DFT results

At the HSE06 level, CsPbPS4 (Pnma) shows an optical permittivity ε_opt of 4.79, a RI of 2.19, a n_max − n_min of 0.298, a sub-gap reflectivity R of 0.139 and an electronic polarizability αe of 25.7 Å³ per formula unit.

According to HSE06, Cr2VS4 (Cm) has an optical permittivity ε_opt of 11.1, a RI of 3.33, a n_max − n_min of 0.319, a sub-gap reflectivity R of 0.290 and an electronic polarizability αe of 21.3 Å³ per formula unit.

At the PBEsol+U level, pyrochlore Lu2Ru2O7 shows an optical permittivity ε_opt of 7.31, an ionic part of the relative permittivity of 14.3, a RI of 2.70, a n_max − n_min of 0.000, a sub-gap reflectivity R of 0.212 and an electronic polarizability αe of 20.4 Å³ per formula unit.

At the r2SCAN and r2SCAN+rVV10 level, 6H-CdI2 (P3m1) shows an optical permittivity ε_opt of 4.83, an ionic part of the relative permittivity of 4.91, a RI of 2.20, a n_max − n_min of 0.178, a sub-gap reflectivity R of 0.140 and an electronic polarizability αe of 14.4 Å³ per formula unit. In experiments on CdI2 (phase not stated), the electronic permittivity is 4.3 (along c, infrared reflectivity), the refractive index is 2.7 (at 600 nm) and the size of the birefringence is 0.3 (single crystal, at 400 nm, approximate, uniaxial negative, near absorption threshold).